DFT results

Within HSE06 hybrid DFT, the V_Mg defect in hexagonal magnesium imide [No. 175] is found to have a transition level above valence band (+2/+1) of 1.17 eV and a transition level below conduction band (+2/+1) of 2.34 eV.